First-principles data

| Compound | Case | Functional | Remark | Vertical emission energy if radiative (hole capture at charge +2) [eV] | Vertical photoionization energy (hole release from charge +3) [eV] |
|---|---|---|---|---|---|
| m-hafnium oxide | complex formed by H at an interstitial site and S on the O site, on O bonded to 3 Hf at 2.08 Å on average, magnetization 0 μB per cell at charge +3 and 1 μB per cell at charge +2 | DD-r²SCAN | it has rearranged away from the named sites; a lower electronic state was found; one charge is never the lowest (negative U); the host also self-traps holes; such values missed their lab check | 0.16 | 5.07 |